Computed values

Formula; System; Method; Remark; Segregation energy from a substitutional site in bulk Si (negative if bound) (most stable site) [eV]
As substituting for Si at the Σ5 (310)[001] symmetric tilt grain boundary in diamond-cubic Si; q = 0, 1 solute atom per 0.94 nm²; HSE; "not checked against measurements; a carrier is delocalized, so it depends on the cell's size"; -0.14